Calculated properties

We ran r2SCAN+U on olivine-type CaMnGeO4 and found that its density is 4.08 g/cm³ and its energy above competing phases is -16 meV/atom.
When rhombohedral NpB2C (R-3m) is calculated with r²SCAN, the formation energy is -0.51 eV per atom.
When Sr2SF2 (P-3m1) is calculated with HSE06, the calculated least direct gap is 4.68 eV.
We ran HSE06 on tetragonal GaSnTaO6 (P42nm) and found that its calculated band gap is 3.91 eV.
We ran HSE06 on hexagonal K5LiCa3Ge6As12 (P-62m) and found that its calculated band gap is 0.29 eV.
When interstitial H in Ir5Si3 (R-3m) is calculated with r²SCAN, the binding energy of one added H atom is -0.41 eV, the volume that one added H atom takes up is 1.9 Å³ and the change of the cell's net moment with one H atom added is 0.00 μB.
When the (010) surface plane of orthorhombic Rh3SbTe2 (Cmcm) is calculated with r2SCAN+rVV10, the surface energy is 0.78 J/m².
We ran r2SCAN+rVV10 on rhombohedral SrHo2Te4 (R-3m) (remark: 4f levels left out) and found that its calculated band gap is 1.38 eV.
When trigonal RePd2 (P-3m1) is calculated with r²SCAN, the formation energy is 0.07 eV per atom.
When tetragonal Pt15TcS16 (I-4) is calculated with r²SCAN, the largest atomic moment is 2.02 μB, the magnetisation is 0.00 T and the lead of parallel spins over the best other order is -1.8 meV per magnetic atom.
We ran r2SCAN+rVV10 on the (210) surface plane of orthorhombic Mg2CdF6 (Pbcn) and found that its surface energy is 0.89 J/m².
When CsZr2Ti4GaSi9Te2 (P-4m2) is calculated with r2SCAN+rVV10, the bulk modulus is 97 GPa.
When the (001) surface plane of triclinic TiB4O2N4 (P-1) is calculated with r²SCAN, the ionization energy is 6.06 eV.
We ran r²SCAN on hexagonal MoRu3 (P63/mmc) and found that its volume is 14.0 Å³ per atom.
We ran HSE06 on hexagonal Ba2Mg2CuP3 (P63/mmc) and found that its calculated band gap is 1.05 eV.
When rhombohedral Mg27Te16Se7S4 (R3m) is calculated with r2SCAN+U, scaled to measurement, the energy of Mn²⁺'s emission from r2SCAN+U is 2.47 eV.
We ran r2SCAN+rVV10 on the (0001) surface plane of trigonal YIrW3Se12 (P312) and found that its semilocal ionisation energy is 5.69 eV and its semilocal electron affinity is 4.76 eV.
When the (012) surface plane of orthorhombic Ti5Ga2 (Imma) is calculated with PBEsol, the work function is 4.02 eV.
We ran HSE06 on Lu3TaO7 (P1) and found that its calculated band gap is 5.11 eV.
We ran HSE06 on tetragonal SnTe4 (I41/a) and found that its calculated band gap is 0.00 eV.
When the (010) surface of Y3AlO6 (Pnma) is calculated with r²SCAN, the surface energy is 1.38 J/m².
We ran r²SCAN on the (103) surface plane of tetragonal BaIrAs3 (I4mm) and found that its surface energy is 0.61 J/m².
We ran r²SCAN on triclinic MgAl2Si10O24 (P1) and found that its shear modulus is 21 GPa and its Young's modulus is 46 GPa.
When tetragonal TiV19O20 (I4) is calculated with r2SCAN+U, the magnetic moment is 0.03 μB per atom.